According to r2SCAN+rVV10, tetragonal (P42/nmc) ZrO2:Er with Er at a cation-site fraction of 6.25% and compensating V_O at an O-site fraction of 1.56% (polar-phase (001) in-plane lattice, ε_∥ = 0%, this phase in its lowest-energy epitaxial orientation, single quasirandom Zr30Er2O63 supercell) has an average Bader charge of Er of 2.23 e, an average Bader charge of Zr of 2.69 e and an average Bader charge of O of -1.35 e.